DFT results

## amorphous phase of In-Ga-Zn-O with 1:1:2 cation stoichiometry, Ga atom (bonded to 4 O; 3.51 Å from the defect) at interstitial H (charge -1; as H on metal; nearest metals Ga at 1.7 Å, Zn at 1.8 Å, Zn at 2.3 Å, Ga at 2.4 Å and Ga at 3.5 Å)
HSE06 on r²SCAN geometries results
remark: such values missed their lab check; a learned potential made the glass; usually not the lowest form at this charge
⁷¹Ga quadrupole coupling C_Q (eQV_zz/h): -12.5 MHz

## amorphous In-Ga-Zn oxide (In:Ga:Zn = 1:4:1), Ga atom (bonded to 6 O; 3.46 Å from the defect) at interstitial H (charge -1; as a hydroxyl; nearest metals Ga at 2.4 Å, Ga at 2.5 Å, Ga at 2.6 Å, Ga at 3.0 Å and In at 3.1 Å)
LAK on r²SCAN geometries results
remark: such values missed their lab check; a learned potential made the glass; metals trap two of the electrons, and in HSE06 such forms are almost never as stable as charge +1
⁷¹Ga quadrupole coupling C_Q (eQV_zz/h): -24.4 MHz

## amorphous phase of In-Ga-Zn-O with 4:1:1 cation stoichiometry, Ga atom (bonded to 5 O; 2.54 Å from the defect) at interstitial H (charge +1; as a hydroxyl; nearest metals Zn at 2.3 Å, Ga at 2.5 Å, In at 2.6 Å, In at 3.4 Å and In at 3.4 Å)
LAK on r²SCAN geometries results
remark: such values missed their lab check; a learned potential made the glass; includes a lasting rearrangement of the glass
⁷¹Ga quadrupole coupling C_Q (eQV_zz/h): 12.9 MHz

## amorphous phase of In-Ga-Zn-O with 1:1:4 cation stoichiometry, Ga atom (bonded to 4 O; 3.24 Å from the defect) at an O vacancy holding two H (charge 0; as two H on metals; the missing O was bonded to 1 In, 1 Ga and 2 Zn; nearest metals Ga at 1.8 Å, Zn at 2.1 Å, In at 2.4 Å, Zn at 2.6 Å and Ga at 3.3 Å)
HSE06 on r²SCAN geometries results
remark: such values missed their lab check; a learned potential made the glass
⁷¹Ga quadrupole coupling C_Q (eQV_zz/h): -13.8 MHz